Simulation summary

With DFT-r2SCAN, we obtain for the (11-20) HfNbN2 surface (P-3m1) (6.0 Å thick layer) a density of states within about 0.2 eV of the Fermi level of 0.565 states/eV per atom.
Calculations on a nanosheet of cobalt(II) bromide (CoBr2) with WC yield a largest spin moment on one atom of 2.472 μB.